Calculations on AcBe₂F₇ (space group No. 8) with r2SCAN+rVV10 yield a volume of 11.5 Å^3/atom.
With DFT (PBE), we obtain for Gd2NCl3 (space group Ibam) a volume of 22.6 Å^3/atom.